1. amorphous GaZnO_x (Ga/Zn = 2/1), O atom (bonded to 2 Ga and 1 Zn; 3.85 Å from the defect) at interstitial H (charge +1; as a hydroxyl; nearest metals Ga at 2.3 Å, Zn at 2.4 Å, Ga at 2.5 Å, Ga at 2.5 Å and Zn at 2.6 Å): HSE06 on r2SCAN geometries (remark: such values missed their lab check; a learned potential made the glass) quadrupole coupling C_Q of ¹⁷O 6.09 MHz
2. IrCp adsorbed on Ir(111) precovered with 3.9 N per nm², slab area 1.03 × 10⁻¹⁴ cm² per cell: rev-vdW-DF2 shortest bond from adsorbate Ir to surface Ir 2.70 Å, longest Ir-C bond length within the adsorbate 2.23 Å, longest C-C bond length within the adsorbate 1.44 Å
3. V_Si near the nitrided SiO2/4H-SiC interface on the polar faces, 3.2 Å into the 4H-SiC from interface 1, the Si face, (0001), of 4H-SiC against nitrided SiO2, at a site bonded to 4 C: DFT-HSE06 (remark: one site in one model; the defect moves or rebonds away from this site; its rebonding leaves an atom further out short of a bond) net spin moment (charge state +1) 1 μB, shortest distance across the vacancy, C-C (charge state +1) 1.57 Å, largest Hirshfeld spin of one atom, on C (charge state +1) 0.49 μB
4. m-HfO2, substitutional Al on the Hf site neighboring substitutional Al on the Hf site (AlHf–AlHf), total magnetic moment 1 μB for q = +1 and 0 μB for q = 0: DD-r2SCAN (remark: the same atoms are lower as another defect; the host also self-traps holes; such values missed their lab check) vertical photoionization energy (hole release from charge +1) 2.87 eV
5. surface reaction CH2C(C)O* → CH2CC* + O* over η2-CuAl(001) (Al/Cu termination, b < c < a setting): RPBE//rev-vdW-DF2 (remark: the surface itself rearranges) activation barrier from the adsorbed reactant 1.41 eV
6. breakup of surface-bound SiH2Cl into an adsorbed SiHCl fragment and one hydrogen adatom on the scandium/silicon-terminated (010) face of ScSi (c the shortest axis, b the longest): optB88-vdW//rev-vdW-DF2 (remark: the same calculation in rev-vdW-DF2 missed its lab check; the barrier may be far too high, as the top wasn't joined to the reactant; no saddle, as the path falls straight to the products) energy of the proposed path's top above the adsorbed reactant 0.56 eV
7. Janus monolayer Pb2SSe of SnS type with Pb–S in the top sublayer and Pb–Se in the bottom sublayer, paraelectric phase, on the ferroelectric lattice: DFT-PBEsol (remark: not checked against measurements; it has no polar well) energy relative to the polar form 0.00 meV per 4-atom cell
8. interstitial H near the interface of Al2O3 on Si(001), 0.8 Å into the Si from interface 1, the upper (001) face of Si against Al2O3, bonded to 1 O at charge +1, bonded to 1 Si at charge -1: TASK (remark: one site in one model; one charge is only metastable; its depth differs with its charge; the same calculation in HSE06 missed its lab check) transition level above valence band of Si (+1/0) 1.61 eV
9. one Cu atom adsorbed on the Au(111) slab with an applied equibiaxial tensile strain of 1.5%: transition-state theory on PBEsol with r2SCAN+rVV10's prefactor (remark: not checked against measurements; only a scale, as the barrier is under 3 kT) rate per path of hopping in the easiest direction (250 °C) 1.6e+11 s⁻¹, rate per path of hopping in the easiest direction (400 °C) 3e+11 s⁻¹
10. gaseous Ru(vtms)(CO)4, name: tetracarbonyl(vinyltrimethylsilane)ruthenium: ωB97M-V//ωB97X-D3(BJ) change in the cation's energy on relaxing from the neutral's geometry -0.86 eV
11. amorphous oxide with a metal composition of In:Ga:Zn = 5:1:3, O atom (bonded to 3 In and 1 Zn at 1.94 to 2.28 Å), quenched sample no. 6, free of defects: HSE06 on r2SCAN geometries (remark: such values missed their lab check; a learned potential made the glass) quadrupole coupling C_Q of ¹⁷O -1.77 MHz
12. Ge(100)-(2×1), with one OH and one H on each dimer, and every OH on the same side of the row, etch step (*Ge)2(*GeH)Ge(OH) + HBr(g) → (*Ge)2GeBr(OH) + *GeH2 (HBr breaking the Ge-Ge dimer bond), at the Ge that starts bonded to O at 1.80, Ge at 2.44, Ge at 2.45 and Ge at 2.51 Å, whose 2.51 Å bond breaks, 1.28 nm² cell: transition-state theory on HSE06-D3(BJ)//r2SCAN+rVV10 (remark: r2SCAN+rVV10 missed its lab check on barriers; a higher saddle may lie on the way; a proton is already shared or passed in the adsorbed state) log10 of the rate constant of crossing the barrier in s⁻¹ (from the adsorbed state, 25 °C) -13.8, log10 of the rate constant of crossing the barrier in s⁻¹ (from the adsorbed state, 250 °C) -2.1, log10 of the rate constant of crossing the barrier in s⁻¹ (from the adsorbed state, 600 °C) 4.2